We ran DFT (PBEsol) on a (010)-oriented film of Tl₄InI₅ (about 10 Å thick, with Au for the outermost In) and found that its ⟨dNN⟩ is 3.273 angstrom, its thickness excluding van der Waals radii is 6.780 angstrom and its nearest-neighbour distance from a substitution site to the rest of the slab is 2.842 angstrom.